W$_{2}$AlLiO$_{8}$ (No. 3), (100) biaxial strain, ε$_{∥}$ = -2.25%, ε$_{⊥}$ = 0
functional: DFT (PBE)
average nearest-neighbor distance: 1.859 Å
minimum first-shell distance around O: 1.807 Å
longest O bond length in the first coordination shell: 2.050 Å

In$_{6}$As$_{5}$Sb (No. 8)
functional: WC
cell volume per atom: 29.6 Å³ per atom

GaCuSe$_{2}$ (No. 156)
functional: DFT-LDA
remark: doubtful: it includes the strain energy of another functional's geometry
formation energy: -0.35 eV per atom
measured: GaCuSe2 (I-42d): formation enthalpy = -0.8203 eV/atom

AlInSc$_{2}$N$_{4}$ (No. 8)
functional: DFT (PBE)
cell volume per atom: 11.2 Å³ per atom

InAl3Sb4 (Pmm2), -1.5% biaxial strain in the (100) plane
functional: DFT (PBE)
remark: doubtful
static ε$_{r}$: 15.5

EuSr$_{3}$Si$_{8}$ (No. 155)
functional: r2SCAN meta-GGA
net magnetic moment μ: 0.58 μB/atom

MoZrK$_{2}$O$_{6}$ (No. 123), at p = 8 GPa
functional: DFT (PBE)
mean density of states in a window of roughly ±0.2 eV centred on E$_{F}$: 0.117 states/eV per atom

CdAs2SnS6, sheet
functional: DFT (PBE)
E$_{vac}$ − E$_{VBM}$: 5.69 eV